Simulation summary

| Crystal | System | Functional | Remark | Result |
|---|---|---|---|---|
| amorphous multicomponent oxide with In, Ga and Zn cations in a mole ratio of 1:2:1 | O atom (bonded to 1 In, 1 Ga and 1 Zn; 2.20 Å from the defect) at interstitial H (charge +1; as a hydroxyl; nearest metals Ga at 2.5 Å, Ga at 2.5 Å, Zn at 2.9 Å, In at 3.0 Å and In at 4.0 Å) | LAK on r2SCAN geometries | such values missed their lab check; a learned potential made the glass; includes a lasting rearrangement of the glass | nuclear quadrupole coupling constant C_Q of ¹⁷O 4.26 MHz |
| amorphous In-Ga-O with In:Ga = 1:2 | O atom (bonded to 1 In and 2 Ga; 3.04 Å from the defect) at an O vacancy (charge 0; the missing O was bonded to 2 In and 2 Ga; nearest metals In at 1.8 Å, Ga at 2.1 Å, Ga at 2.1 Å, In at 2.6 Å and Ga at 3.3 Å) | r²SCAN | such values missed their lab check; a learned potential made the glass | nuclear quadrupole coupling constant C_Q of ¹⁷O 5.32 MHz; ηQ 0.81 |
| amorphous InGaZnO4 | O atom (bonded to 1 Ga and 3 Zn; 2.92 Å from the defect) at an O vacancy (charge +2; the missing O was bonded to 2 Ga and 1 Zn; nearest metals Zn at 2.1 Å, Ga at 2.4 Å, Zn at 2.9 Å, Ga at 2.9 Å and In at 3.1 Å) | r²SCAN | such values missed their lab check; a learned potential made the glass | nuclear quadrupole coupling constant C_Q of ¹⁷O -1.53 MHz; ηQ 0.51 |
| amorphous In-Ga-Zn oxide (In:Ga:Zn = 3:2:1) | O atom (bonded to 3 In and 1 Ga; 3.71 Å from the defect) at an O vacancy holding one H (charge -1; as H on metal; the missing O was bonded to 1 In, 2 Ga and 1 Zn; nearest metals Ga at 1.8 Å, In at 1.9 Å, Ga at 2.3 Å, Zn at 2.3 Å and Ga at 3.5 Å) | HSE06 on r2SCAN geometries | such values missed their lab check; a learned potential made the glass; metals trap two of the electrons, and in HSE06 such forms are almost never as stable as charge +1; the sign means little, as η is near 1 | nuclear quadrupole coupling constant C_Q of ¹⁷O -1.62 MHz |
| amorphous In-Ga-O with In:Ga = 3:1 | O atom (bonded to 2 In and 2 Ga at 1.96 to 2.26 Å), defect-free, quenched sample 5 | r2SCAN with semicore states | such values missed their lab check; a learned potential made the glass; the sign means little, as η is near 1 | nuclear quadrupole coupling constant C_Q of ¹⁷O -2.71 MHz |
| amorphous Ga-Zn-O with Ga:Zn = 1:2 | O atom (bonded to 1 Ga and 3 Zn; 3.38 Å from the defect) at interstitial H (charge -1; as a hydroxyl; nearest metals Ga at 2.3 Å, Zn at 2.4 Å, Ga at 2.6 Å, Ga at 2.7 Å and Zn at 2.8 Å) | LAK on r2SCAN geometries | such values missed their lab check; a learned potential made the glass; it may ionize in a larger cell; metals trap two of the electrons, and in HSE06 such forms are almost never as stable as charge +1 | nuclear quadrupole coupling constant C_Q of ¹⁷O -2.65 MHz |
| amorphous Ga-Zn-O with Ga:Zn = 1:5 | O atom (bonded to 4 Zn; 3.01 Å from the defect) at an O vacancy holding one H (charge +1; as H on metal; the missing O was bonded to 5 Zn; nearest metals Zn at 2.1 Å, Zn at 2.1 Å, Zn at 2.4 Å, Zn at 2.4 Å and Zn at 2.8 Å) | LAK on r2SCAN geometries | such values missed their lab check; a learned potential made the glass | nuclear quadrupole coupling constant C_Q of ¹⁷O -3.02 MHz |
| amorphous In-Ga-Zn oxide (In:Ga:Zn = 2:1:2) | O atom (neighbours Ga at 1.88 Å (which has 4 O), Zn at 1.92 Å (3 O), In at 2.06 Å (4 O); 2.83 Å from the defect) at an O vacancy (charge +2; the missing O was bonded to 2 In and 1 Zn; nearest metals In at 2.2 Å, In at 2.3 Å, Zn at 2.5 Å, Zn at 2.9 Å and Ga at 3.5 Å) | HSE06 on r2SCAN geometries | such values missed their lab check; a learned potential made the glass | nuclear quadrupole coupling constant C_Q of ¹⁷O 6.36 MHz; ηQ 0.37 |
| amorphous In-Ga-O with In:Ga = 2:1 | O atom (bonded to 3 In and 1 Ga; 3.11 Å from the defect) at interstitial H (charge +1; as a hydroxyl; nearest metals In at 2.5 Å, In at 2.6 Å, In at 2.8 Å, Ga at 2.8 Å and In at 3.1 Å) | r²SCAN | such values missed their lab check; a learned potential made the glass | nuclear quadrupole coupling constant C_Q of ¹⁷O 4.22 MHz; ηQ 0.84 |
| amorphous multicomponent oxide with In, Ga and Zn cations in a mole ratio of 2:1:1 | O atom (bonded to 3 In and 1 Ga; 3.14 Å from the defect) at interstitial H (charge -1; as H on metal; nearest metals In at 1.8 Å, In at 2.7 Å, Zn at 2.8 Å, Zn at 2.9 Å and Zn at 3.5 Å) | LAK on r2SCAN geometries | such values missed their lab check; a learned potential made the glass; usually not the lowest form at this charge | nuclear quadrupole coupling constant C_Q of ¹⁷O -1.40 MHz |
| In2O3 in the amorphous state | O atom (of a hydroxyl; neighbours In at 2.11 Å (which has 6 O), In at 2.24 Å (6 O), In at 2.40 Å (5 O); H at 1.022 Å; 1.02 Å from the defect) at interstitial H (charge -1; as a hydroxyl; nearest metals In at 2.4 Å, In at 2.5 Å, In at 2.7 Å, In at 2.9 Å and In at 2.9 Å) | r²SCAN | such values missed their lab check; a learned potential made the glass; it may ionize in a larger cell; metals trap two of the electrons, and in HSE06 such forms are almost never as stable as charge +1; includes a lasting rearrangement of the glass | nuclear quadrupole coupling constant C_Q of ¹⁷O -4.19 MHz; ηQ 0.81 |
| amorphous multicomponent oxide with In, Ga and Zn cations in a mole ratio of 3:1:1 | O atom (bonded to 3 In; 3.62 Å from the defect) at interstitial H (charge +1; as a hydroxyl; nearest metals In at 2.4 Å, Zn at 2.5 Å, Zn at 2.6 Å, In at 2.6 Å and In at 2.6 Å) | HSE06 on r2SCAN geometries | such values missed their lab check; a learned potential made the glass | nuclear quadrupole coupling constant C_Q of ¹⁷O 3.77 MHz |